Calculated properties

When the elementary step SiH3SiH2* + * → SiH3* + SiH2* on Mo(321) is calculated with harmonic transition-state theory on rev-vdW-DF2 (remark: this method missed its lab check on barriers; the barrier may be far too high, as the path may not begin at the reactant's lowest pose), the common logarithm of the rate constant of the back reaction in s⁻¹ per site, at 300 °C and unit coverages is -3.9.

When the surface reaction TiCl4* + SiH3* ⟶ TiCl3* + SiH3Cl* on the Si-terminated C54-TiSi2(111) slab is calculated with harmonic transition-state theory on rev-vdW-DF2 (remark: this method missed its lab check on barriers; a pose with a barely broken bond is lower; further bonds break past the saddle), the common logarithm of the rate constant of the back reaction in s⁻¹ per site, at 300 °C and unit coverages is 9.5.